formula	space group	functional	shortest bond length from Cd to its first coordination sphere [Å]	longest Cd–neighbour distance in the first coordination sphere [Å]
ordered Cd0.2Hg0.8Se0.4Te0.6	C2/m	r²SCAN	2.923	2.943
ordered Cd0.5Hg0.5S0.75Se0.25	Pm	HSE06	2.552	2.654
Cd3Be2STe4	Cm	HSE06	2.562	2.865
Cd4Hg2SeTe5	Cm	HSE06	2.675	2.871
Cd3MgZn2Se5Te	Cm	HSE06	2.638	2.818
SnCdSSe	P2/m	r²SCAN	2.790	2.849
Cd3Hg2Se2Te3	Cm	r²SCAN	2.655	2.828